gaseous CuCl(NMe3)⁻ (doublet, in loosely held pieces, anion of: chloro(trimethylamine)copper) was studied in ωB97X-D3(BJ) (remark: the ion is at best metastable), where its Hirshfeld charge on Cu equals -0.35 e, its Hirshfeld charge on Cl equals -0.53 e, its Hirshfeld spin on Cu equals 0.91 and its Hirshfeld spin on Cl equals 0.06.